Calculated properties

tetragonal La$_2$CdO$_2$Se$_2$ (space group P4$_2$/nmc, No. 137) by r2SCAN meta-GGA → energy offset between the first and second valence bands 0.00 eV
hexagonal BaAgSb (space group P6$_3$/mmc, No. 194) by r2SCAN+rVV10 → energy offset between the first and second valence bands 0.00 eV
hexagonal ordered K$_{2.5}$Na$_{0.5}$P (space group P6$_3$/mmc, No. 194) by r2SCAN+rVV10 → energy offset between the first and second valence bands 0.00 eV
rhombohedral Tl$_2$CaMgBr$_6$ (space group R$\bar{3}$, No. 148) by r2SCAN+rVV10 → energy offset between the first and second valence bands 0.00 eV
triclinic C$_8$H$_8$N$_8$S$_2$Zn (space group P$\bar{1}$, No. 2) by r2SCAN+rVV10 → energy offset between the first and second valence bands 0.00 eV
monoclinic TlHg$_3$F$_7$ (space group C2/m, No. 12) by r2SCAN meta-GGA → energy offset between the first and second valence bands 0.37 eV
C16H13NO3 (space group P-1) by r2SCAN+rVV10 → energy offset between the first and second valence bands 0.07 eV
weberite-type Y$_3$TaO$_7$ (space group C222$_1$, No. 20) by r2SCAN meta-GGA → energy offset between the first and second valence bands 0.08 eV
trigonal La$_2$H$_2$TeS (space group P$\bar{3}$m1, No. 164) by r2SCAN meta-GGA → energy offset between the first and second valence bands 0.00 eV
MgSbO2Cl (space group P21/m) by r2SCAN+rVV10 → energy offset between the first and second valence bands 0.24 eV
C20H14N2 (space group P-1) by r2SCAN+rVV10 → energy offset between the first and second valence bands 0.56 eV
rhombohedral Na$_2$ZrPoO$_6$ (space group R$\bar{3}$, No. 148) by r2SCAN meta-GGA → energy offset between the first and second valence bands 0.00 eV
tetragonal MgInAlS$_4$ (space group I$\bar{4}$, No. 82) by r2SCAN meta-GGA → energy offset between the first and second valence bands 0.24 eV
trigonal Rb$_3$Ca$_2$SnCl$_9$ (space group P$\bar{3}$m1, No. 164) by r2SCAN+rVV10 → energy offset between the first and second valence bands 1.46 eV
trigonal Cs$_3$BaMg$_2$H$_9$ (space group P$\bar{3}$m1, No. 164) by r2SCAN meta-GGA → energy offset between the first and second valence bands 0.00 eV
K2BaThSe4 (space group P2/m) by r2SCAN+rVV10 → energy offset between the first and second valence bands 0.04 eV
C14H14CdCl2N2O4 (space group P-1) by r2SCAN+rVV10 → energy offset between the first and second valence bands 0.02 eV
Cs2PO3F (space group Pnma) by r2SCAN meta-GGA → energy offset between the first and second valence bands 0.00 eV
rhombohedral RbTbO$_2$ (space group R$\bar{3}$m, No. 166) by r2SCAN meta-GGA → energy offset between the first and second valence bands 0.00 eV
rhombohedral Li$_4$Y$_3$InS$_8$ (space group R$\bar{3}$m, No. 166) by r2SCAN meta-GGA → energy offset between the first and second valence bands 0.01 eV
monoclinic CsNaAgH$_3$ (space group P2$_1$/m, No. 11) by r2SCAN meta-GGA → energy offset between the first and second valence bands 0.50 eV
SnCl4 (space group P21/c) by r2SCAN+rVV10 → energy offset between the first and second valence bands 0.00 eV
monoclinic C$_9$H$_{11}$N$_3$O$_4$ (space group P2$_1$, No. 4) by r2SCAN+rVV10 → energy offset between the first and second valence bands 0.00 eV
Th(HPO3)2 (space group P-3m1) by r2SCAN+rVV10 → energy offset between the first and second valence bands 0.40 eV